DFT results

Crystal; Symmetry; Theory; Wavenumber of the lowest-lying optical phonon at the Brillouin zone centre (negative if imaginary) [1/cm]
LiMoCl6; R-3, rhombohedral; PET-OMat-S (machine-learned potential); 63.97